First-principles data

With r2SCAN, we obtain for hexagonal Mg<sub>15</sub>Sb (space group P-6m2) a real permittivity ε′ at 633 nm of -31 and an imaginary dielectric function ε<sub>2</sub>(633 nm) of 16.